| formula | symmetry | system | method | remark | result |
|---|---|---|---|---|---|
| rhombohedral Mg2SiGeSe6 | #146 | - | DFT (r2SCAN) | - | computed Eg 0.63 eV |
| HfWGe2Si2 | P4mm | on the lattice of NbWGe2Si2 | DFT (r2SCAN) | - | N(E) within ~0.2 eV of EF 0.275 states/eV per atom; ħω_p (directional average) 4.929 eV; ħω_p,ab 5.383 eV; ωp ∥ c 3.867 eV; ρ0λ averaged over transport directions 15.30 10⁻¹⁶ Ω m²; (ρλ)_ab 13.18 10⁻¹⁶ Ω m² |
| hexagonal titanium monosulfide | #187 | +0.75% shear deformation between [1-100] and [0001] | hybrid DFT (HSE06) | - | lowest q = 0 optical phonon frequency ν_opt (minus sign if imaginary) 339.2 cm⁻¹ |
| hexagonal ordered KSe0.5S0.5 | #186 | +4.5% (0001) biaxial strain | r2SCAN+D3(BJ)-ATM | without LO-TO splitting | highest-frequency Γ mode without LO–TO splitting 362 cm⁻¹ |
| orthorhombic zirconium cadmium nitride Zr2CdN | #63 | - | PET-OMat-S (machine-learned potential) | - | bulk modulus B 116 GPa |
| CuAl3As2Te2 | P-4m2 | - | DFT (r2SCAN) | - | lowest q = 0 optical phonon frequency ν_opt (minus sign if imaginary) 54.18 cm⁻¹ |
| orthorhombic scandium(III) sulfide | #60 | - | MACE-MPA-0 (machine-learned potential) | without LO-TO splitting | highest-frequency Γ mode without LO–TO splitting 317 cm⁻¹ |
| Cs2Li2ThO4 | C2/m | - | hybrid DFT (HSE06) | doubtful | hole conductivity effective mass (directional harmonic mean) 2.562 m0 |
| Ge7C | Cm | - | DFT (PBEsol) | - | formation energy per atom 0.27 eV/atom |
| orthorhombic intermetallic BaPtAu4 | #65 | - | r2SCAN+D3(BJ)-ATM | - | formation energy per atom -0.54 eV/atom |
| monoclinic Ca4Si2Se7S | #6 | (100)-plane biaxial strain: +1.6%, cell clamped out of plane | PBEsol0 | - | computed lowest direct bandgap 3.999 eV |
| tetragonal intermetallic Y3OsZn2 | #123 | - | DFT (r2SCAN) | - | lowest q = 0 optical phonon frequency ν_opt (minus sign if imaginary) 76.57 cm⁻¹ |
| trigonal lead cadmium telluride PbCdTe2 | #156 | - | hybrid DFT (HSE06) | - | computed lowest direct bandgap 1.461 eV |
| hexagonal LiIBr2 | #194 | - | BEEF-vdW | - | elastic stiffness coefficient c44 -0.02 GPa |
| tetragonal intermetallic YV2Al4 | #139 | - | hybrid DFT (HSE06) | - | computed Eg 0.00 eV |
| rhombohedral cadmium indium tin oxide CdIn2SnO6 | #146 | -1.5% uniaxial deformation along [1-100] | DFT (r2SCAN) | - | E_strained − E_unstrained 1.653 meV/atom; σ (uniaxial, tension positive) -2.741 GPa |
| orthorhombic CuInSSe | #24 | -2.25% uniaxial deformation along [001] | DFT (PBEsol) | - | lowest q = 0 optical phonon frequency ν_opt (minus sign if imaginary) 60.06 cm⁻¹ |
| La2CuSbS5 | Ima2 | - | PET-OMat-S (machine-learned potential) | - | lowest q = 0 optical phonon frequency ν_opt (minus sign if imaginary) -26.11 cm⁻¹ |
| monoclinic CdSnGeZnS4 | #6 | - | DFT (PBEsol) | - | volume 22.3 Å³/atom |
| CsNaMgSe2 | I-4m2 | - | DFT (PBEsol) | - | bulk modulus B 21 GPa |
| monoclinic gallium bismuth sulfide GaBiS2 | #13 | - | DFT (LDA) | - | N(E) within ~0.4 eV of EF 0.122 states/eV per atom |
| tetragonal intermetallic LaCuIn3 | #107 | - | DFT (r2SCAN) | - | c-axis resistivity–mean free path product 22.73 10⁻¹⁶ Ω m² |
| HgCd2Zn3Te6 | P3m1 | - | HISS+SOC | - | volume 31.5 Å³/atom |
| cubic Sr2SiGeO6 | #225 | - | DFT (r2SCAN) | - | volume 10.4 Å³/atom |